According to r²SCAN+rVV10, Ag3TaTe4 (space group P-43m) has a formation energy of -0.2 eV per atom.
At the r²SCAN+rVV10 level, Ta2NbBi (space group P4/mmm, #123) shows a net magnetic moment of 0.0 μB per atom.